Calculated properties

Task: estimate the DD-PBE0 result for H interstitial in low-density amorphous InGaZnO₄ (5.24 g/cm³) (avg. over sites) (remark: a learned potential made the glass; not checked against measurements; in r2SCAN it would probably ionise first at some sites; a larger cell would probably lower r2SCAN's barrier at some sites).
Answer: lowest elementary-step barrier for H leaving a metal to become a hydroxyl, charge -1 1.23 eV